First-principles data

## YGaN₂ (R-3m, #166)
PBEsol results
theoretical bandgap: 1.44 eV

## clinopyroxene magnesium metagermanate, +4.5% uniaxial strain along [001]
SevenNet-l3i5+D3(BJ) (machine-learned potential) results
total energy per atom referenced to zero strain: 13.36 meV atom⁻¹
σ_uniaxial (tensile > 0): 8.709 GPa

## GaBP₂ (R3m, #160)
PBEsol+D3(BJ) results
GH: 78.39 GPa
Hill-averaged Young's modulus: 191.8 GPa
elastic stiffness constant C11: 211.1 GPa
elastic stiffness constant C12: 53.65 GPa
elastic stiffness constant C13: 56.86 GPa

## TaWNi₆ (P-6m2, #187), -1.6% biaxial strain in the (0001) plane
r2SCAN results
a-axis lattice constant: 4.974 Å
c-axis lattice parameter: 4.320 Å
theoretical density: 12.86 g/cm^3
mean nearest-neighbour distance: 2.466 Å
minimum distance from Ni to its nearest neighbors: 2.437 Å
maximum distance from Ni to its first-shell neighbors: 2.610 Å